Computed values

Within B2GP-PLYP-D3(BJ)//ωB97X-D3(BJ), the gas-phase dissociation GaEtCl2 → GaEtCl + Cl (remark: not checked against measurements) is found to have a bond dissociation energy (BDE) at 0 K of 4.34 eV. the gas-phase dissociation GeMe(NH2)3 → Ge(NH2)3 + CH3 was studied in r2SCAN-D4//ωB97X-D3(BJ) (remark: not checked against measurements), where its bond dissociation energy (BDE) at 0 K equals 2.98 eV. the gas-phase dissociation SiH3(nPr) → SiH2(nPr) + H was studied in B2GP-PLYP-D3(BJ)//ωB97X-D3(BJ) (remark: not checked against measurements), where its bond dissociation energy (BDE) at 0 K equals 3.84 eV. the gas-phase dissociation InMeF2 → InF2 + CH3 was studied in PBE0-D3(BJ)//ωB97X-D3(BJ) (remark: not checked against measurements), where its bond dissociation energy (BDE) at 0 K equals 2.62 eV. Within ωB97M-V//ωB97X-D3(BJ), the gas-phase dissociation AlMe3(C2H4) → AlMe3 + C2H4 (remark: not checked against measurements) is found to have a bond dissociation energy (BDE) at 0 K of 0.31 eV. Within PBE0-D3(BJ)//ωB97X-D3(BJ), the gas-phase dissociation aniline → C6H6N (SMILES [NH]c1ccccc1) + H (remark: not checked against measurements) is found to have a bond dissociation energy (BDE) at 0 K of 3.78 eV. the gas-phase dissociation SiH3(CH2tBu) → SiH3 + CH2tBu was studied in ωB97M-V//ωB97X-D3(BJ) (remark: not checked against measurements), where its bond dissociation energy (BDE) at 0 K equals 3.68 eV. Within r2SCAN-D4//ωB97X-D3(BJ), the gas-phase dissociation TiH3(SH) → TiH3 + SH (remark: not checked against measurements) is found to have a bond dissociation energy (BDE) at 0 K of 3.45 eV. the dissociation of SiH₃(NC₄H₈) into SiH₂(NC₄H₈) and H in the gas phase (ligand: pyrrolidino) was studied in PBE0-D3(BJ)//ωB97X-D3(BJ) (remark: not checked against measurements), where its bond dissociation energy (BDE) at 0 K equals 3.55 eV. Within CCSD(T)//ωB97X-D3(BJ), the dissociation of GeH₃(SH) into GeH₂(SH) and H in the gas phase (remark: not checked against measurements) is found to have a bond dissociation energy (BDE) at 0 K of 3.48 eV. Within B2GP-PLYP-D3(BJ)//ωB97X-D3(BJ), the dissociation of ClO₃F into ClO₂F and O in the gas phase (remark: not checked against measurements) is found to have a bond dissociation energy (BDE) at 0 K of 1.99 eV. the gas-phase dissociation MoCp2Br → MoCp2 + Br was studied in B2GP-PLYP-D3(BJ)//ωB97X-D3(BJ) (remark: not checked against measurements), where its bond dissociation energy (BDE) at 0 K equals 3.15 eV. the dissociation of IrOCl₂ into IrCl₂ and O in the gas phase was studied in CCSD(T)//ωB97X-D3(BJ) (remark: not checked against measurements; some of this molecule's thresholds have a large triples correction), where its bond dissociation energy (BDE) at 0 K equals 4.30 eV. Within PBE0-D3(BJ)//ωB97X-D3(BJ), the gas-phase dissociation CrBr3 → CrBr2 + Br (remark: not checked against measurements) is found to have a bond dissociation energy (BDE) at 0 K of 2.31 eV. the gas-phase dissociation Mo(CO)2(NO) → Mo(CO)(NO) + CO was studied in B2GP-PLYP-D3(BJ)//ωB97X-D3(BJ) (remark: not checked against measurements; spin-contaminated; a ground state's spin is unsure), where its bond dissociation energy (BDE) at 0 K equals 1.90 eV. the dissociation of HCNH into HCN and H in the gas phase (parent molecule: iminomethyl radical) was studied in r2SCAN-D4//ωB97X-D3(BJ) (remark: not checked against measurements), where its bond dissociation energy (BDE) at 0 K equals 1.01 eV. Within CCSD(T)//ωB97X-D3(BJ), the dissociation of SOF₄ into SF₄ and O in the gas phase (remark: not checked against measurements) is found to have a bond dissociation energy (BDE) at 0 K of 3.69 eV. Within r2SCAN-D4//ωB97X-D3(BJ), the gas-phase dissociation Si(CF3)3 → Si(CF3)2 + CF3 (remark: not checked against measurements) is found to have a bond dissociation energy (BDE) at 0 K of 2.46 eV. Within r2SCAN-D4//ωB97X-D3(BJ), the gas-phase dissociation cyclohexene → C6H9 (SMILES [CH]1C=CCCC1) + H (remark: not checked against measurements) is found to have a bond dissociation energy (BDE) at 0 K of 3.24 eV. gas-phase WF₅(OH) fragmentation yielding WF₅ and OH was studied in ωB97M-V//ωB97X-D3(BJ) (remark: not checked against measurements), where its bond dissociation energy (BDE) at 0 K equals 3.99 eV. Within B2GP-PLYP-D3(BJ)//ωB97X-D3(BJ), the gas-phase dissociation Al(C5Me5)Me → Al(C5Me5) + CH3 (remark: not checked against measurements) is found to have a bond dissociation energy (BDE) at 0 K of 1.04 eV. the gas-phase dissociation BCl2(OEt) → BCl2 + OEt was studied in PBE0-D3(BJ)//ωB97X-D3(BJ) (remark: not checked against measurements; a structure keeps a stray imaginary mode), where its bond dissociation energy (BDE) at 0 K equals 5.56 eV. Within ωB97M-V//ωB97X-D3(BJ), the gas-phase dissociation Si(NMe2) → Si + NMe2 (remark: not checked against measurements) is found to have a bond dissociation energy (BDE) at 0 K of 3.94 eV. Within B2GP-PLYP-D3(BJ)//ωB97X-D3(BJ), the gas-phase dissociation CF3CH=CHF → CF3 + CHF=CH (parent molecule: (E)-1,3,3,3-tetrafluoropropene) (remark: not checked against measurements) is found to have a bond dissociation energy (BDE) at 0 K of 4.70 eV. Within CCSD(T)//ωB97X-D3(BJ), the dissociation of SiBr₃I into SiBr₃ and I in the gas phase (remark: not checked against measurements) is found to have a bond dissociation energy (BDE) at 0 K of 2.92 eV. Within CCSD(T)//ωB97X-D3(BJ), the gas-phase dissociation mmp → CH3OCH2C(O)CH3 + CH3 (parent molecule: 1-methoxy-2-methyl-2-propoxyl radical) (remark: not checked against measurements) is found to have a bond dissociation energy (BDE) at 0 K of 0.18 eV. Within ωB97M-V//ωB97X-D3(BJ), the dissociation of TaO₂Br into TaO₂ and Br in the gas phase (remark: not checked against measurements) is found to have a bond dissociation energy (BDE) at 0 K of 3.93 eV. the gas-phase dissociation Zn(tBu) → Zn + tBu was studied in PBE0-D3(BJ)//ωB97X-D3(BJ) (remark: not checked against measurements), where its bond dissociation energy (BDE) at 0 K equals 0.23 eV. Within ωB97M-V//ωB97X-D3(BJ), the gas-phase dissociation RuO3F → RuO3 + F (remark: not checked against measurements) is found to have a bond dissociation energy (BDE) at 0 K of 2.85 eV. the dissociation of IrOF into IrF and O in the gas phase was studied in B2GP-PLYP-D3(BJ)//ωB97X-D3(BJ) (remark: not checked against measurements; includes a large, rough spin-orbit shift), where its bond dissociation energy (BDE) at 0 K equals 6.16 eV. gas-phase MoF₅(NH₂) fragmentation yielding MoF₅ and NH₂ was studied in B2GP-PLYP-D3(BJ)//ωB97X-D3(BJ) (remark: not checked against measurements), where its bond dissociation energy (BDE) at 0 K equals 2.33 eV. Within ωB97M-V//ωB97X-D3(BJ), the gas-phase dissociation Nb(NMe2)2 → Nb(NMe2) + NMe2 (remark: not checked against measurements) is found to have a bond dissociation energy (BDE) at 0 K of 3.53 eV.